Computed values

Experiment gives unstrained MnPt3 (Cu3Au type, Pm-3m) a saturation moment per atom of 1.03 μB (77 K). With HLE17, we obtain for Cu3Au-type MnPt3 ((110) biaxial strain, ε = +0.8%) a magnetic moment of 1.24 μB/atom.